{"compound": "TiHfRa2O6", "space_group": "Fm-3m, No. 225", "method": "hybrid DFT (HSE06)", "calculated energy band gap [eV]": 4.0}
{"compound": "Ni5Sr6O15", "space_group": "R-3, No. 148", "method": "Boltzmann equation in r²SCAN+U", "remark": "without scattering by spins", "ratio of maximum to minimum directional lattice thermal conductivity at 300 K from the Boltzmann transport equation with r2SCAN+U": 1.80, "smallest principal value of the lattice thermal conductivity tensor at 300 K from the Boltzmann transport equation with r²SCAN+U [W m⁻¹ K⁻¹]": 1.21, "average κ_lat (r2SCAN+U, 300 K) [W m⁻¹ K⁻¹]": 1.54}
{"compound": "AlSbO4", "space_group": "P2/c", "method": "evGW0 from r²SCAN", "Eg^dir (evGW₀) [eV]": 5.39}
{"compound": "Zr7B2N6", "space_group": "P-3m1, No. 164", "method": "DFT (r2SCAN)", "B0 [GPa]": 258}
{"compound": "Ta2Hf2O9", "space_group": "Amm2, No. 38", "method": "DFT (r2SCAN)", "formation energy from the elements [eV/atom]": -3.4}
{"compound": "CaDyNi3P3O", "space_group": "P4/nmm", "method": "Meep, on r²SCAN", "wire-grid extinction ratio (ER) at λ = 193 nm [dB]": 37.0, "193 nm transmittance as a wire-grid polarizer [%]": 28}
{"compound": "GaCoGe", "space_group": "F-43m, No. 216", "system": "(110) slab, without spin polarization", "method": "DFT (r2SCAN)", "surface energy γ [J m-2]": 1.3}
{"compound": "RhVGe", "space_group": "F-43m, No. 216", "method": "HSE06 with spin-orbit coupling where it matters, at 300 K", "m*_DOS,e (HSE06) [mₑ]": 1.10}
{"compound": "BaMg4SnSb2", "space_group": "R-3m", "system": "temperature: 900, bands: hse06, carriers: electrons, doping: 19", "method": "phonons at Γ and the response to a field (r²SCAN)", "static relative permittivity supplied to AMSET": 16.9, "effective polar optical phonon energy [meV]": 23}
{"compound": "ScCdCuTl2Te4", "space_group": "P3m1, No. 156", "system": "temperature: 600, bands: hse06, carriers: holes, doping: 19", "method": "r²SCAN's bands fitted to HSE06's (with spin-orbit coupling)", "HSE06+SOC band gap of the bands used [eV]": 0.65}
{"compound": "Ag2AlBTe4", "space_group": "I-4", "system": "temperature: 900, bands: hse06, carriers: electrons, doping: 19", "method": "r²SCAN's bands fitted to HSE06's (with spin-orbit coupling)", "HSE06+SOC band gap of the bands used [eV]": 1.86}
{"compound": "SrNi9", "space_group": "P-6", "method": "DFT (r2SCAN)", "mean atomic volume [A^3/atom]": 15}